Simulation summary

Q: What does r2SCAN on HSE06 geometries give for substitutional Ir in diamond cubic Si [Fd-3m] (charge 0, spin 1/2, about C3v symmetry, nucleus: Si with 4 Si at 2.35 to 2.36 Å, 6.01 Å from the atom with the most spin, mean of 3 alike)?
A: The Voronoi spin population of the atom is 0.019 electrons.